With r2SCAN, we obtain for an ordered alloy with W on 1 of 8 Ti sites in TiN (titanium nitride) in Fm3̄m (neutral Ti7WN8 cell of symmetry Fm-3m, in tension along [100], other stresses relaxed) a shortest Ti–N bond length at peak stress among bonds present in the unstrained crystal of 2.05 Å, a largest separation of initially neighbouring titanium and nitrogen atoms at the highest stress reached of 2.45 Å, a shortest W–N bond length at peak stress among bonds present in the unstrained crystal of 2.11 Å and a largest separation of initially neighbouring tungsten and nitrogen atoms at the highest stress reached of 2.37 Å.